Simulation summary

## amorphous InGaZnO₄ with 6.9 OH/nm², reaction O-H* + SiMe3(NMe2) → O-SiMe3* + HNMe2 (SiMe3(NMe2) = (dimethylamino)trimethylsilane), supercell area 1.16 nm², p_gas = 10 Pa
transition-state theory on HSE06-D3(BJ)//r2SCAN+rVV10 results
remark: r2SCAN+rVV10 missed its lab check on sticking probabilities; one patch of a glass that a learned potential made; the slab has a lower form
Arrhenius activation energy of the reaction from the adsorbed state at 250 °C: 0.75 eV
log10(k/s⁻¹) from the adsorbed state at 250 °C: 5.4
log10 of the reverse rate constant in s⁻¹ at 250 °C: -1.7
log10 γ (γ = reaction probability per collision) at 250 °C: -4.4

## amorphous SiO₂ with an OH coverage of 4.1 nm⁻², etch step (*O)2SiF2 + HCl(g) → (*O)SiClF2 + *OH (HCl breaking the Si-O back bond; once the site has reacted with 1 HF), site with one Si atom initially bonded to two F (1.57, 1.58 Å) and two O (1.59, 1.61 Å), 1.45 nm² surface cell
transition-state theory on RPBE//r2SCAN+rVV10 results
remark: r2SCAN+rVV10 missed its lab check on barriers; one patch of a glass that a learned potential made; one site of one small amorphous model; the surface is metastable, as it has a lower form
log10 of the reaction rate per free site (s⁻¹) from the gas at 1 Torr and 25 °C: -21.0
log10 of the reaction rate per free site (s⁻¹) from the gas at 1 Torr and 250 °C: -11.0
log10 of the reaction rate per free site (s⁻¹) from the gas at 1 Torr and 600 °C: -5.6

## clean Ru(0001), (1-ethyl-1,4-cyclohexadiene)(ethylbenzene)ruthenium adsorbed on a full inhibitor layer of butanethiol (bound by BuSH → C4H9S* + ½ H2; 5.7 per nm²), supercell area of 1.57 nm²
rev-vdW-DF2//r2SCAN+rVV10 results
remark: not checked against measurements
adsorption energy for molecular (undissociated) adsorption, negative if favorable: -0.50 eV